Simulation summary

bare, unpassivated (-111) surface of the monoclinic polymorph of ZrO₂, surface Zr atom (bonded to 6 O, and to O of the adsorbate; 1.3 Å below the adsorbate-free surface's top heavy atom) beside intact adsorbed AlMe2(OiPr), adsorbate coverage of 0.75 per nm² / PBEsol ΔSCF on r²SCAN+rVV10 geometries (remark: its lab check passed, but had no case like this; less sure for a transition metal in a compound) / binding energy offset of the zirconium 3d5/2 photoemission peak from the substrate's own peak: 0.02 eV